DFT results

Q: What does ωB97M-V//ωB97X-D3(BJ) give for RuH$_{2}$(PF$_{3}$)$_{4}$ + CH$_{3}$ → RuH(PF$_{3}$)$_{4}$ + CH$_{4}$ (abstraction, gas phase)?
A: The Eckart tunneling factor at the highest transition state (100 °C) is 1, the Eckart tunneling factor at the highest transition state (200 °C) is 1, the Eckart tunneling factor at the highest transition state (300 °C) is 1 and the Eckart tunneling factor at the highest transition state (400 °C) is 1.

Task: estimate the ωB97M-V//ωB97X-D3(BJ) result for the gas-phase protolysis Rh(CH2CHCH2)3 + CH3C(O)OH → Rh(CH2CHCH2)2(CH3C(O)O) + CH3CHCH2.
Answer: Eckart tunneling factor at the highest transition state (100 °C) 3.9, Eckart tunneling factor at the highest transition state (200 °C) 2.2, Eckart tunneling factor at the highest transition state (300 °C) 1.7 and Eckart tunneling factor at the highest transition state (400 °C) 1.5

Q: What does ωB97M-V//ωB97X-D3(BJ) give for the reaction SiH$_{2}$I$_{2}$(g) + SiHCl$_{3}$(g) → SiH$_{2}$ISiCl$_{3}$(g) + HI(g)?
A: The Eckart tunneling factor at the highest transition state (100 °C) is 1.5, the Eckart tunneling factor at the highest transition state (200 °C) is 1.3, the Eckart tunneling factor at the highest transition state (300 °C) is 1.2 and the Eckart tunneling factor at the highest transition state (400 °C) is 1.1.

Q: What does ωB97M-V//ωB97X-D3(BJ) give for the reaction of Pt(NH$_{2}$)F$_{5}$ with NH$_{3}$ to form Pt(NH$_{2}$)$_{2}$F$_{4}$ and HF in the gas phase?
A: The Eckart tunneling factor at the highest transition state (100 °C, triplet path) is 1, the Eckart tunneling factor at the highest transition state (200 °C, triplet path) is 1, the Eckart tunneling factor at the highest transition state (300 °C, triplet path) is 1 and the Eckart tunneling factor at the highest transition state (400 °C, triplet path) is 1.